Computed values

Crystal, Symmetry, Method, Result
La2FeSbO7, "Imma, no. 74", r²SCAN+U, mean Bader charge (La) 2.16 e; mean Bader charge (Fe) 1.96 e; mean Bader charge (Sb) 3.04 e; mean Bader charge (O) -1.33 e
Ba4Se2IBr, "P2/m, no. 10", r²SCAN+rVV10, mean Bader charge (Ba) 1.27 e; mean Bader charge (Se) -1.58 e; mean Bader charge (I) -0.97 e; mean Bader charge (Br) -0.94 e
CsNaZrTe3, "Cmcm, no. 63", r²SCAN+rVV10, mean Bader charge (Cs) 0.82 e; mean Bader charge (Na) 0.84 e; mean Bader charge (Zr) 1.77 e; mean Bader charge (Te) -1.14 e
TiCrB3, "Cmcm, no. 63", r2SCAN meta-GGA, mean Bader charge (Ti) 1.54 e; mean Bader charge (Cr) 0.88 e; mean Bader charge (B) -0.81 e
Ga5P3Te2S, Pmm2, r2SCAN meta-GGA, mean Bader charge (Ga) 0.89 e; mean Bader charge (P) -0.89 e; mean Bader charge (Te) -0.45 e; mean Bader charge (S) -0.89 e
Ni2GaSi, "P4/mmm, no. 123", r2SCAN meta-GGA, mean Bader charge (Ni) -0.43 e; mean Bader charge (Ga) 0.30 e; mean Bader charge (Si) 0.57 e
AgNb2F12, P-1, r²SCAN+rVV10, mean Bader charge (Ag) 1.37 e; mean Bader charge (Nb) 3.15 e; mean Bader charge (F) -0.64 e
YZnGa, "P6_3/mmc, no. 194", r2SCAN meta-GGA, mean Bader charge (Y) 1.62 e; mean Bader charge (Zn) -0.57 e; mean Bader charge (Ga) -1.05 e